compound  symmetry  method  result
Au₃I₂Cl  Cmme  rev-vdW-DF2  mass density 8.17 g cm⁻³; energy relative to competing phases 21 meV per atom
IrV₂Si  Ama2  DFT-r2SCAN  mass density 10.27 g cm⁻³; energy relative to competing phases 129 meV per atom; cohesive energy Ec 5.86 eV per atom; D(EF) 0.62 per eV per atom
FeLa₃N₄H  I4/mcm  DFT-r2SCAN  mass density 6.74 g cm⁻³; cohesive energy Ec 5.27 eV per atom
gadolinium borate (GdBO₃)  Pm3̄m  DFT-r2SCAN  mass density 8.40 g cm⁻³; cohesive energy Ec 6.16 eV per atom